Calculated properties

crystal  symmetry  system  method  remark  result
Sr3Lu4O9  R3  erbium-on-lutetium substitution (site 1 of 4), substituted fraction x = 1/8  PBEsol  -  net μ_spin per cell 3 μ_B; largest on-site spin moment 2.858 μ_B
Ti2ZnSn  I4/mmm  -  PBEsol  -  bulk modulus 121 GPa
NpSe  Fm-3m  (110) surface, 8.0 Å film  PBEsol  -  work function Φ 3.02 eV
K2FeCuC6N6  P-1  neutral K vacancy, 32-atom cell, from the pure elements  MACE-MPA-0 (machine-learned potential)  -  formation energy 3.46 eV
Fe2Ge  I4/mmm  (1 0 0) surface, slab thickness = 7.6 Å  r2SCAN+rVV10  -  mean density of states in a window of roughly ±0.2 eV centred on E_F 0.526 states/eV per atom; DOS spin polarization near E_F -27.38 %; largest on-site spin moment 2.923 μ_B
La6RhSn2  P-62m  (10-10) surface, slab thickness = 22.0 Å  HSE06  -  calculated band gap 0.00 eV
InGa6As7  Cm  neutral gallium vacancy (site 5 of 6), supercell of 42 atoms  r²SCAN  -  mean radial displacement of the defect's first coordination shell (positive outward) -0.150 Å; max. displacement of host atoms 0.248 Å
V5Cr4Zn  P4/mmm  (1 1 0) surface, slab thickness = 6.2 Å  HISS  doubtful: it includes the strain energy of another functional's geometry  surface energy σ 3.15 J m⁻²
NiFe  P4/nmm  (1 0 0) surface, slab thickness = 4.9 Å  PBEsol  doubtful  DOS spin polarization near E_F -68.04 %
HfSeTe  Cm  neutral selenium vacancy (site 3 of 3), supercell of 27 atoms  rVV10  -  mean density of states in a window of roughly ±0.4 eV centred on E_F 0.417 states/eV per atom
Hf4NbS10  C2/m  antimony-on-sulfur substitution (site 3 of 5), substituted fraction x = 1/30  LDA  doubtful: it includes the strain energy of another functional's geometry  energy of substitution 3.11 eV
Sn3Ge8Si3  P1  lead-on-silicon substitution (next to 4 Ge), substituted fraction x = 1/6  HSE06  -  mean density of states in a window of roughly ±0.4 eV centred on E_F 0.030 states/eV per atom
TlCdBr3  Pnma  (001) surface, 7.6 Å film  PET-OMAD-S (machine-learned potential)  -  surface energy σ 0.11 J m⁻²
In5Ga3As8  Pm  neutral As vacancy (site 5 of 8), 32-atom cell  TM  doubtful  net μ_spin per cell 0.407 μ_B; largest on-site spin moment 0.049 μ_B
CaAuAl  Pnma  neutral Ca-on-Au antisite, 24-atom cell, from the pure elements  PBEsol  -  formation energy 3.43 eV
LaRhSb2  C2/m  -  PBEsol  -  mean density of states in a window of roughly ±0.4 eV centred on E_F 0.731 states/eV per atom
YPd2Zn4  P4_2/mnm  (1 0 0) surface, slab thickness = 7.3 Å  r²SCAN  -  average nearest-neighbor distance 2.578 Å; z_max − z_min of the slab's atomic positions 6.530 Å; shortest interatomic distance d_min 2.458 Å
YCuMnTe3  Cmcm  sheet, 1 layer  LDA  -  net magnetic moment μ 0.80 Bohr magnetons per atom
Mn3SnGe2  P6/mmm  aluminum-on-tin substitution, substituted fraction x = 1/6  LDA  -  mean density of states in a window of roughly ±0.4 eV centred on E_F 0.823 states/eV per atom; DOS spin polarization near E_F 7.92 %; net μ_spin per cell 33.21 μ_B; largest on-site spin moment 2.073 μ_B
skutterudite IrAs3  -  palladium-on-iridium substitution, substituted fraction x = 1/8  PBEsol  -  energy of substitution 1.17 eV
Ta2WMo  P4/mmm  (110) surface, 9.1 Å film  HSE06  -  calculated band gap 0.00 eV
Pt2Ni3Cu5  P-6m2  -  PBEsol  -  mean density of states in a window of roughly ±0.4 eV centred on E_F 1.022 states/eV per atom; isotropic shear modulus μ (Hill approximation) 79.42 GPa; Hill Young's modulus E_H 211.4 GPa; elastic stiffness c11 361.7 GPa; elastic stiffness c12 166.6 GPa; elastic stiffness c13 121.5 GPa
W3MoGe2Si6  C2/m  neutral germanium vacancy, 36-atom simulation cell, with respect to the elemental phases  HSE06  doubtful: it includes the strain energy of another functional's geometry  formation energy 2.39 eV
MoSi2C3  P6_3mc  neutral carbon vacancy (next to 4 Si), supercell of 48 atoms  HSE06  -  mean density of states in a window of roughly ±0.4 eV centred on E_F 0.234 states/eV per atom
Ti3VC3  Cmcm  hafnium-on-titanium substitution (site 2 of 2), substituted fraction x = 1/12  r2SCAN+SOC  -  mean density of states in a window of roughly ±0.4 eV centred on E_F 0.413 states/eV per atom
ZrGe  Pnma  (0 0 1) surface, slab thickness = 8.1 Å  HSEsol  -  work function Φ 3.83 eV
Fe3CoNi3  R3m  (11-20) surface, slab thickness = 6.2 Å  PBEsol  -  average nearest-neighbor distance 2.369 Å; z_max − z_min of the slab's atomic positions 5.067 Å; shortest interatomic distance d_min 2.283 Å
La5P4As  Immm  (0 1 0) surface, slab thickness = 12.0 Å  HSE06  doubtful: it includes the strain energy of another functional's geometry  surface energy σ 0.63 J m⁻²
In4AlP2Sb3  Cm  (0 1 0) surface, slab thickness = 4.4 Å  HSE06  -  EA 3.45 eV
TiCo2Ni3Al4  P4mm  zinc-on-aluminum substitution (site 3 of 4), substituted fraction x = 1/16  PBEsol  -  energy of substitution 0.79 eV
YNi2Ga  P63/mmc  -  MACE-MPA-0 (machine-learned potential)  -  formation enthalpy -0.56 eV/atom
VTc  Pm-3m  (110) surface, 4.2 Å film  r²SCAN  -  surface energy σ 3.06 J m⁻²